First-principles data

[ωB97M-V//ωB97X-D3(BJ)] the gas-phase dissociation HfCp2(NH2)2⁻ → HfCp2(NH2) + NH2⁻ (remark: not checked against measurements; more diffuse functions might bind the anion more; the ion is at best metastable): fragmentation energy at 0 K = 2.39 eV
[ωB97M-V/SMD//B3LYP-D4] reaction of the SiO₂ model cluster SiF₃-OSi(OH)₃ with two molecules of HF in water that breaks the Si–O bond, microsolvated by 3 additional H2O, c(preassociated etchant) = 1 mol/L, associative path (remark: this method missed its lab check): Gibbs free energy of association of the separated reactants into the reactant complex at 25 °C = 20.6 kJ/mol, G(TS1) − G(separated reactants) for Si–F bond formation with H transfer at 25 °C = 39.1 kJ/mol, Gibbs free energy of the first intermediate (adduct) relative to the separated reactants at 25 °C = -0.4 kJ/mol, Gibbs free energy of TS2 (Si–F bond formation with H transfer) relative to the separated reactants at 25 °C = 31.4 kJ/mol, ΔG(separated reactants → adduct Int2) at 25 °C = 1.1 kJ/mol, free energy of the H-transfer transition state TS3 relative to the isolated reactants at 25 °C = 6.5 kJ/mol
[r2SCAN+rVV10] HF-adsorbed hydroxylated wurtzite ZnO(0001) slab with 5.6 bridging OH/nm², undissociated, 0.92 molecules/nm² (remark: the slab has an unscreened polarization field; at best metastable, as a reacted form is lower in r2SCAN+rVV10): shortest H-Zn bond length between adsorbate and surface = 2.20 Å, shortest F-H···O hydrogen bond length, from adsorbate H to acceptor O = 1.54 Å, largest F-H bond length change, adsorbed minus free molecule = 0.064 Å
[r²SCAN] wurtzite AlN (P63mc), interstitial Mn, in the lowest form on its migration path (remark: not checked against measurements): ΔV_rel (q = +2, EF = EV) = 14.0 Å³, relaxation volume of the defect with charge +2, electron chemical potential at the CBM = 27.5 Å³
[HSE06-D3(BJ)//r2SCAN+rVV10] amorphous Ta₂O₅ with 4.7 OH/nm², reaction HfCp2Me2 → Hf(C5H5)2Me* + Me* (HfCp2Me2 = bis(cyclopentadienyl)dimethylhafnium), lateral cell area: 1.27 nm² (remark: not checked against measurements; one patch of a glass that a learned potential made; the slab has a lower form): adsorbed-product state energy with respect to the isolated reactants = -1.74 eV
[r2SCAN+rVV10] clean α-Al₂O₃(0001), ligand transfer O* + NbCl5 → O-NbCl4* + Cl*, which hands Cl to a top Al atom (originally bonded to 3 O), lateral cell area of 1.37 nm²: new Cl–Al bond length in the product = 2.14 Å, new Nb–O bond length in the product = 2.23 Å
[CCSD(T)//PBE0-D3(BJ)] gas-phase reaction CF2O → CFO + F: enthalpy of reaction at 298 K = 502.9 kJ/mol
[r2SCAN+rVV10] unsupported (111) nanosheet comprising 3 cationic layers of orthorhombic Pca21-ZrO₂, polar c axis, coverage of 4 H₂O per 46 Å² on each face (remark: not checked against measurements): average bond length d_avg of O coordinated to 2 metal atoms at the surface with negative polarization charge = 2.03 Å, mean Bader charge qB of oxygen with 2 cation neighbours at the negatively polarised face = -1.29 e, average bond length d_avg of O coordinated to 3 metal atoms at the surface with negative polarization charge = 2.13 Å, mean Bader charge qB of oxygen with 3 cation neighbours at the negatively polarised face = -1.32 e, average bond length d_avg of O coordinated to 4 metal atoms at the surface with negative polarization charge = 2.20 Å, mean Bader charge qB of oxygen with 4 cation neighbours at the negatively polarised face = -1.34 e